Calculated properties

Calculations on tetragonal Cs2RbTeF (P4/mmm, #123) with SevenNet-0 (machine-learned potential) yield a lowest optical-branch frequency at the BZ center (negative for an imaginary mode) of 24.08 cm⁻¹.
With PET-OMat-S (machine-learned potential), we obtain for rhombohedral Hg4MgSe2Te3 (R3m, #160) a cell volume per atom of 34.0 Å³ per atom.